Computed values

1. Ag4Cl3F (Pmmn, orthorhombic): r²SCAN electric field gradient (EFG) V_zz at fluorine nuclei -3.43 ×10²¹ V/m², asymmetry parameter η of the F EFG tensor 0.67
2. BaIrAuSb2 (P4/nmm): r2SCAN+rVV10 electric field gradient (EFG) V_zz at barium nuclei 1.24 ×10²¹ V/m², asymmetry parameter η of the Ba EFG tensor 0.00, Ba quadrupolar coupling constant C_Q (absolute value) 7.08 MHz, frequency of the uppermost Ba NQR line 3.54 MHz
3. C2H12FFeN6O8S2 (C2/c): r2SCAN+rVV10 electric field gradient (EFG) V_zz at iron nuclei 3.40 ×10²¹ V/m², asymmetry parameter η of the Fe EFG tensor 0.59, electric field gradient (EFG) V_zz at carbon nuclei 2.79 ×10²¹ V/m², asymmetry parameter η of the C EFG tensor 0.06, electric field gradient (EFG) V_zz at sulfur nuclei 2.81 ×10²¹ V/m², asymmetry parameter η of the S EFG tensor 0.99
4. C9H6O3OsTe (P21/c): r2SCAN+rVV10 electric field gradient (EFG) V_zz at tellurium nuclei 46.0 ×10²¹ V/m², asymmetry parameter η of the Te EFG tensor 0.74
5. Rh2Ni2GeSi (Pmc2_1, orthorhombic): r²SCAN electric field gradient (EFG) V_zz at germanium nuclei 3.03 ×10²¹ V/m², asymmetry parameter η of the Ge EFG tensor 0.09, Ge quadrupolar coupling constant C_Q (absolute value) 14.4 MHz, frequency of the uppermost Ge NQR line 2.39 MHz, electric field gradient (EFG) V_zz at silicon nuclei 1.22 ×10²¹ V/m², asymmetry parameter η of the Si EFG tensor 0.55
6. Au2NaRb3Sb2 (Pm, monoclinic): r2SCAN+rVV10 electric field gradient (EFG) V_zz at sodium nuclei 0.159 ×10²¹ V/m², asymmetry parameter η of the Na EFG tensor 0.76, Na quadrupolar coupling constant C_Q (absolute value) 0.400 MHz, frequency of the uppermost Na NQR line 0.219 MHz
7. SnPtFeO6 (P4_2nm, tetragonal): r2SCAN+U electric field gradient (EFG) V_zz at iron nuclei 3.60 ×10²¹ V/m², asymmetry parameter η of the Fe EFG tensor 0.43, electric field gradient (EFG) V_zz at tin nuclei 7.54 ×10²¹ V/m², asymmetry parameter η of the Sn EFG tensor 0.08
8. GaCs4Br7 (C2, monoclinic): r2SCAN+rVV10 electric field gradient (EFG) V_zz at gallium nuclei 9.70 ×10²¹ V/m², asymmetry parameter η of the Ga EFG tensor 0.27, Ga quadrupolar coupling constant C_Q (absolute value) 40.1 MHz, frequency of the uppermost Ga NQR line 20.3 MHz